Within r2SCAN-D4//ωB97X-D3(BJ), the gas-phase dissociative electron attachment e⁻ + BMe3(thf) → BMe2(thf) + CH3⁻ (thf: tetrahydrofuran) (remark: not checked against measurements) is found to have a thermochemical threshold energy at 0 K of 3.98 eV.
Within r2SCAN on HSE06 geometries, F_O–Si_Ge in quartz-type germanium oxide (charge 0, spin 1/2, about C1 symmetry, nucleus: F with 1 Si at 1.60 Å, part of the defect, 2.54 Å from the atom with the most spin) (remark: this charge is never the stable one) is found to have a net spin on the atom (in its Voronoi cell) of 0.090 electrons.
The removal of one surface atom as NO(g) on ZrN(100), bare before modification, with each of 1.2 N per nm² replaced by 2 O (in-plane supercell area: 0.84 nm2) was studied in r2SCAN+rVV10 (remark: not checked against measurements; an upper bound), where its removal energy (at the easiest site found, with any ligands taken from the surface) equals 8.77 eV.
an Ir atom dissolved interstitially in amorphous Zr2Al2O7 (charge state 0, averaged over the lowest-energy site in each cell) was studied in DFT (r2SCAN) (remark: this method missed its lab check; a learned potential made the glass), where its distance from Ir to its nearest atom equals 1.98 Å.
the reaction Ni(EtCp)2* → Ni(EtCp)* + (EtCp)* on Ni/Si-terminated NiSi(111) precovered with 1.3 (EtCp) per nm² (periodic surface cell of 1.54 square nanometres) was studied in RPBE//rev-vdW-DF2 (remark: this method puts whole depositions too far uphill), where its reaction energy (each species adsorbed separately) equals -1.73 eV.
Within transition-state theory on PBEsol with r2SCAN+rVV10's prefactor, a single Zr adatom on monolayer h-BN (remark: the same calculation in r2SCAN+rVV10 missed its lab check on barriers; a closer site of lower spin may have been missed) is found to have a rate per path of hopping in the easiest direction (25 °C) of 5.5e+06 s⁻¹, a rate per path of hopping in the easiest direction (100 °C) of 7.8e+07 s⁻¹, a rate per path of hopping in the easiest direction (250 °C) of 1.6e+09 s⁻¹ and a rate per path of hopping in the easiest direction (400 °C) of 8.5e+09 s⁻¹.
Within r2SCAN on r2SCAN+rVV10 geometries, a surface Mg atom (bonded to 5 O, and to Cl of the adsorbate; 0.1 Å above the adsorbate-free surface's top heavy atom; one of 4 alike) beside intact adsorbed TaCl5 on clean (100) surface of MgO (adsorbed at an areal density of 0.71/nm²) (remark: a bond of the surface opens) is found to have a Bader charge of Mg (ground state) of 1.68 e and a Bader charge of Mg (with the core hole, counting its charge) of 2.26 e.
Within DD-PBE0 on HSE06 geometries, Ge_Al–V_Al in 2H-aluminum nitride (charge -1, spin 1/2, about Cs symmetry, nucleus: Al with 4 N at 1.89 to 1.91 Å, 2.79 Å from the atom with the most spin) is found to have a quadrupole coupling eQVzz/h of ²⁷Al of 2.57 MHz and a net spin on the atom (in its Voronoi cell) of -0.001 electrons.
the first intermediate in the aqueous cleavage of the Sn-O bond of Sn(OH)-OSnOH (a cluster model of SnO) by HF2⁻ (3 further explicit waters, etchant at 1 mol/L, a path on which the metal first binds the new group; at this point: with the bond whole and a new group other than water on the metal) was studied in ωB97M-V/SMD//B3LYP-D4, where its Sn-O Wiberg bond order (bond to the leaving group) equals 0.50, its intrinsic atomic orbital charge on the central Sn equals 1.18 e, its intrinsic atomic orbital charge on the leaving O equals -0.86 e and its Sn-F Wiberg bond order (new bond) equals 0.44.
A Ga atom (bonded to 5 O; to 4 O without the defect; 3.94 Å from the defect) at an O vacancy holding one H (charge +1; as H on metal; the missing O was bonded to 2 In and 2 Ga; nearest metals Ga at 1.9 Å, In at 2.1 Å, In at 2.3 Å, Ga at 2.5 Å and Ga at 3.7 Å) in amorphous InGaO_x (In/Ga = 1/2) was studied in HSE06 on r2SCAN geometries (remark: such values missed their lab check; a learned potential made the glass; the structure isn't a minimum in HSE06), where its quadrupole coupling C_Q of ⁷¹Ga equals -23.0 MHz.
CdTe (F-43m) with Cl on 6.25% of the Te sites (9.0×10²⁰ cm⁻³) (periodic array of neutral dopants, at the undoped r2SCAN+rVV10 lattice, no spin-orbit coupling) was studied in DFT (r2SCAN) (remark: the same calculation in HSE06 missed its lab check; the sampled k-points may miss some valleys), where its rise of the absorption edge (undoped host with as many electrons in jellium) equals 1.258 eV, its optical effective mass (undoped host with as many electrons in jellium) equals 0.367 m_e and its unscreened plasma energy (undoped host with as many electrons in jellium) equals 1.84 eV.
Ca_Hf–H_i in monoclinic hafnium dioxide (overall spin moment 1 μB when the defect charge is -2, 0 μB when it is -3, metastable arrangement when it is -2) was studied in hybrid DFT (HSE06) (remark: one charge is never the lowest (negative U); the pair isn't bound at some charges; such energies were too low in their lab check), where its vertical emission energy if radiative (electron capture at charge -2) equals 0.46 eV and its vertical photoionization energy (electron release from charge -3) equals 4.39 eV.
Within DFT (r2SCAN), Pca2₁ ZrO2 with 6.25% Sn on the cation sites (film orientation (111), biaxial strain 0%, one Zr30Sn2O64 SQS, switching path: uniform, via tetragonal) (remark: not checked against measurements) is found to have a switching barrier of 38.3 meV per formula unit, an energy of the reversed state relative to the start, with the dopants left in place of 1.3 meV per formula unit and a spontaneous polarization (half the charge switched along c) of 48.8 μC/cm².
A surface Ga atom (bonded to 5 O; 1.6 Å below the adsorbate-free surface's top heavy atom) beside reacted SiH(NMe2)3 (split into C4H12N2Si (on Ga and O), H (on Ga) and C2H6N (on Ga)) on pristine (010) facet of β-phase Ga2O3 (adsorbed at an areal density of 0.73/nm²) was studied in r2SCAN+rVV10 (remark: the surface is metastable, as it has a lower form; other products may be lower), where its shortest bond length Ga-O equals 1.80 Å and its longest bond length Ga-O equals 2.20 Å.
Cleavage through a sheet of Pt on Rh sites in the (111) plane of Rh (Fm-3m) (4.0 Pt per nm² or 1 per 4 primitive cells of the plane, neutral cell, cut between atomic planes 2.19 Å apart) was studied in DFT (r2SCAN) (remark: r2SCAN probably overstates the clean faces' magnetism), where its largest atomic magnetic moment (at a rigid opening of 1.4 Å) equals 0.42 μB, its largest atomic magnetic moment (at a rigid opening of 2.2 Å) equals 0.54 μB and its largest atomic magnetic moment (rigidly separated, far apart) equals 0.53 μB.
an extra Na atom in amorphous HfAl2O5 (Fermi level at mid-gap) was studied in PBEsol on r2SCAN geometries (remark: not checked against measurements; a learned potential made the glass), where its most stable charge state equals 1 e.
Zr_Si–O_i in alpha-quartz silicon dioxide (charge +1, spin 1/2, about C1 symmetry, nucleus: Si with 4 O at 1.60 to 1.62 Å, 3.61 Å from the atom with the most spin) was studied in PBEsol on HSE06 geometries, where its net spin on the atom (in its Voronoi cell) equals 0.001 electrons.
an Bi atom dissolved interstitially in amorphous Ti35Al15N50 (inserted into the largest voids, then relaxed, average over sites) was studied in RPBE on r2SCAN geometries (remark: not checked against measurements; a learned potential made the glass; the glass settled further at some sites), where its solution energy (against bulk Bi) equals 1.92 eV.
The band of the bend of NH bonded to two Si (the higher in wavenumber of 2 such; 3 modes per cell) at the reacting site before the step N-H* + HfBr4 → N-HfBr3* + HBr on (0001) surface of β-Si3N4 bearing 6.0 NH2 and 6.0 NH per square nanometer (slab model with a cell area of 1.5 nm²) was studied in DFT (PBEsol) (remark: such values missed their lab check in r2SCAN+rVV10), where its harmonic wavenumber (intensity-weighted mean) equals 1191 cm-1.
A substitutional magnesium impurity at the silicon site adjacent to a substitutional vanadium impurity at the silicon site in 4H-silicon carbide (4H polytype, charge -2, spin 1/2, on the quasi-cubic site of Si and the quasi-cubic site of Si, about C1 symmetry, nucleus: Si with 4 C at 1.86 to 1.89 Å, 3.07 Å from the atom with the most spin, mean of 2 alike) was studied in r2SCAN on HSE06 geometries (remark: the isotropic part lacks core polarization), where its isotropic ²⁹Si hyperfine coupling a equals -39.7 MHz and its axial ²⁹Si hyperfine coupling b (A∥ = a + 2b) equals -1.69 MHz.
an interstitial H atom near the interface of a HfO2 layer on Ge(001) (0.4 Å into the Ge from interface 2, the lower (001) face of Ge against HfO2, bonded to 1 O at charge +1, bonded to 1 O at charge -1) was studied in hybrid DFT (HSE06) (remark: one site in one model; one charge is only metastable; includes a wider rearrangement of the stack; the H stays a proton, with its electrons on the stack's own atoms; its depth differs with its charge; this method missed its lab check; includes rebonding), where its mass-weighted displacement ΔQ between the charge states (+1/-1) equals 22.4 amu^½ Å.
Be-Ge co-doped wurtzite AlN with 8.33% Be and 8.33% Ge on the cation sites (0 GPa, one Al40Be4Ge4N48 quasirandom supercell, spatially uniform +P to −P switching through P6_3/mmc) was studied in DFT (LDA) (remark: the same calculation in r2SCAN+rVV10 missed its lab check; real films switch at far lower fields), where its intrinsic coercive field from the path's steepest slope (forward) equals 27.1 MV/cm and its intrinsic coercive field from the path's steepest slope (backward) equals 27.8 MV/cm.
Within hybrid DFT (HSE06), interstitial H near the interface of Al2O3 on 4H-SiC(0001) (3.8 Å into the amorphous Al2O3 from interface 2, the C face, (000-1), of 4H-SiC against Al2O3, bonded to 2 O at charge +1, bonded to 1 O at charge -1, Fermi level at the VBM of 4H-SiC, against H2 molecules) (remark: one site in one model; includes a wider rearrangement of the stack; not checked against measurements) is found to have a formation energy (charge +1) of -1.50 eV.
B bound to the N vacancy in TiAlN2 (I41/amd) (V_N-trapped B, 3 Ti/3 Al coordination, V_N formation counted, B delivered by B2H6 with H2 evolved, pure N reference) was studied in PBEsol on rescaled r2SCAN geometries (remark: not checked against measurements), where its solution energy (without zero-point energy) equals 3.96 eV and its solution energy (with zero-point energy from r2SCAN) equals 3.67 eV.